At the GGA-PBEsol level, the Ag_Zn× defect in tetragonal Pd₉AgZn₂ (space group P4/mmm) (supercell size: 48 atoms) shows a D(E) averaged from about 0.4 eV below to about 0.4 eV above E_F of 0.867 states/eV per atom.
At the HSE level, Mg5TiIr6 (space group Immm) shows a D(E) averaged from about 0.4 eV below to about 0.4 eV above E_F of 0.316 states/eV per atom.
According to GGA-PBEsol, the V_Al× defect (8-fold site) in rhombohedral Ni₃Cu₃Al₂ (space group R3m) (supercell size: 32 atoms) has a D(E) averaged from about 0.4 eV below to about 0.4 eV above E_F of 0.590 states/eV per atom.
At the r²SCAN level, monoclinic Ca₈Mg₂Rh (space group C2/m) shows a D(E) averaged from about 0.4 eV below to about 0.4 eV above E_F of 0.871 states/eV per atom.
At the r2SCAN+rVV10 level, cubic MgTiFe₄ (space group F4̄3m) (remark: doubtful) shows a D(E) averaged from about 0.4 eV below to about 0.4 eV above E_F of 0.808 states/eV per atom, a spin polarization around the Fermi energy of -44.58 % and a maximum site-projected spin moment of 2.474 Bohr magnetons.
At the GGA-PBEsol level, hexagonal CaMg₃Cu₃ (space group P6₃/m) shows a D(E) averaged from about 0.4 eV below to about 0.4 eV above E_F of 0.374 states/eV per atom.
At the r2SCAN+rVV10+SOC level, the Pd_Cu defect in cubic IrCoCuSi (space group F4̄3m) (1 out of 8) shows a D(E) averaged from about 0.4 eV below to about 0.4 eV above E_F of 0.660 states/eV per atom.
At the optB86b-vdW level, tetragonal Mg₁₂PtIn₃ (space group P4/mmm) shows a D(E) averaged from about 0.4 eV below to about 0.4 eV above E_F of 0.422 states/eV per atom.
At the AM05 level, Sn substituting for Co in Co2FeAl (space group Fm-3m) (1 in 16) shows a D(E) averaged from about 0.4 eV below to about 0.4 eV above E_F of 0.655 states/eV per atom, a spin polarization around the Fermi energy of -37.18 %, a total magnetization of the cell of 39.75 Bohr magnetons and a maximum site-projected spin moment of 2.743 Bohr magnetons.
According to GGA-PBEsol, the V_Ca× defect in tetragonal Ca₂Pt₃AgGe₄ (space group P4̄m2) (supercell size: 30 atoms) has a D(E) averaged from about 0.4 eV below to about 0.4 eV above E_F of 0.453 states/eV per atom.
According to GGA-PBEsol, tetragonal Ba₂CaCu₂ZnO₆ (space group P4/mmm) has a D(E) averaged from about 0.4 eV below to about 0.4 eV above E_F of 0.128 states/eV per atom, a G_VRH of 34.03 GPa, an isotropic Young's modulus in the Voigt–Reuss–Hill (VRH) scheme of 90.49 GPa, a C11 of 197.7 GPa, a C12 of 84.33 GPa and a C13 of 37.69 GPa.
At the HSE level, a neutral In-on-Pd antisite in Zr2PtPdCu2In2 (space group P-4m2) (32-atom cell) shows a D(E) averaged from about 0.4 eV below to about 0.4 eV above E_F of 0.207 states/eV per atom.
At the DFT-LDA level, the Co_Ti× defect (11-fold site) in trigonal Ti₆CoS₂ (space group P31m) (supercell size: 27 atoms) shows a D(E) averaged from about 0.4 eV below to about 0.4 eV above E_F of 0.861 states/eV per atom.
At the GGA-PBEsol level, F substituting for O (next to 5 Ba and 1 La) in Ba4LaO5 (space group I4) (1 in 15) shows a D(E) averaged from about 0.4 eV below to about 0.4 eV above E_F of 0.242 states/eV per atom.
According to GGA-PBEsol, Gd substituting for La in LaRhBN (space group P4/nmm) (1 in 8) has a D(E) averaged from about 0.4 eV below to about 0.4 eV above E_F of 0.227 states/eV per atom, a spin polarization around the Fermi energy of -4.78 %, a total magnetization of the cell of 6.964 Bohr magnetons and a maximum site-projected spin moment of 6.800 Bohr magnetons.
According to r2SCAN+SOC, the V_Ge× defect in tetragonal Ru₄Zn₂GaGe (space group P4/mmm) (supercell size: 32 atoms) has a D(E) averaged from about 0.4 eV below to about 0.4 eV above E_F of 1.090 states/eV per atom.
At the GGA-PBEsol level, triclinic SrMg₁₁Pt (space group P1̄) shows a D(E) averaged from about 0.4 eV below to about 0.4 eV above E_F of 0.495 states/eV per atom.
According to GGA-PBEsol, the P_Sb defect in cubic V₆GeSb (space group Pm3̄) (1 out of 4) has a D(E) averaged from about 0.4 eV below to about 0.4 eV above E_F of 1.108 states/eV per atom.
At the r²SCAN level, Sb substituting for Te in Pd2MnTe4 (space group I41/amd) (1 in 16) shows a D(E) averaged from about 0.4 eV below to about 0.4 eV above E_F of 0.616 states/eV per atom, a spin polarization around the Fermi energy of -16.72 %, a total magnetization of the cell of 14.7 Bohr magnetons and a maximum site-projected spin moment of 4.192 Bohr magnetons.
According to GGA-PBEsol, the V_Ru× defect in tetragonal RuIr₃ (space group P4/mmm) (supercell size: 32 atoms) has a D(E) averaged from about 0.4 eV below to about 0.4 eV above E_F of 0.954 states/eV per atom.
At the GGA-PBEsol level, the V_Ru× defect in hexagonal Zr₅RuSb₃ (space group P6₃/mcm) (supercell size: 36 atoms) shows a D(E) averaged from about 0.4 eV below to about 0.4 eV above E_F of 0.731 states/eV per atom.
At the r²SCAN level, the V_Pd× defect in tetragonal Hf₄PdCu (space group P4/mmm) (supercell size: 54 atoms) shows a D(E) averaged from about 0.4 eV below to about 0.4 eV above E_F of 0.639 states/eV per atom.
At the GGA-PBEsol level, the V_Na× defect (site 1 of 2) in monoclinic Na₂MnZrSe₄ (space group P2/m) (supercell size: 32 atoms) (remark: not the ground state) shows a D(E) averaged from about 0.4 eV below to about 0.4 eV above E_F of 0.237 states/eV per atom, a spin polarization around the Fermi energy of 63.65 %, a total magnetization of the cell of 18.97 Bohr magnetons and a maximum site-projected spin moment of 4.161 Bohr magnetons.
According to GGA-PBEsol, rhombohedral Pd₄CoCu₃O₈ (space group R3̄m) has a D(E) averaged from about 0.4 eV below to about 0.4 eV above E_F of 0.726 states/eV per atom, a spin polarization around the Fermi energy of -2.61 % and a maximum site-projected spin moment of 0.185 Bohr magnetons.
At the DFT-LDA level, the Ni_La× defect (7-fold site) in rhombohedral La₄Ni₃Pb₄ (space group R3) (supercell size: 33 atoms) shows a D(E) averaged from about 0.4 eV below to about 0.4 eV above E_F of 0.746 states/eV per atom.
At the r²SCAN level, triclinic Sc₁₀CoNi (space group P1̄) shows a D(E) averaged from about 0.4 eV below to about 0.4 eV above E_F of 1.186 states/eV per atom and an excess enthalpy over a mechanical mixture of C2/m Sc₅Co and C2/m Sc₅Ni of -0.668 meV per atom.
According to r²SCAN, tetragonal Y₂IrPd₃Ga₄ (space group P4̄m2) has a D(E) averaged from about 0.4 eV below to about 0.4 eV above E_F of 0.518 states/eV per atom.
According to mBEEF, Cd substituting for Ag in AgInSn2 (space group P4/mmm) (1 in 9) (remark: doubtful) has a D(E) averaged from about 0.4 eV below to about 0.4 eV above E_F of 0.376 states/eV per atom.
According to HSE, MgSn2HgSe4 (space group P2/m) has a D(E) averaged from about 0.4 eV below to about 0.4 eV above E_F of 0.150 states/eV per atom.
At the MS-B86bl level, a neutral Cu-on-Al antisite (site 3 of 3) in La2AgCu3Al4 (space group P-4m2) (30-atom cell) shows a D(E) averaged from about 0.4 eV below to about 0.4 eV above E_F of 0.624 states/eV per atom.
At the HSE level, the V_Ni× defect (12-fold site) in hexagonal HfNi₆Si₄ (space group P6̄m2) (supercell size: 33 atoms) (remark: doubtful: the average over energy may be far from the value at the Fermi level itself, and can even change the other way) shows a D(E) averaged from about 0.4 eV below to about 0.4 eV above E_F of 0.335 states/eV per atom.
At the GFN1-xTB (tight binding) level, the Al_Si defect in orthorhombic Ge₈SiC (space group Imm2) (1 out of 5) shows a D(E) averaged from about 0.4 eV below to about 0.4 eV above E_F of 0.106 states/eV per atom.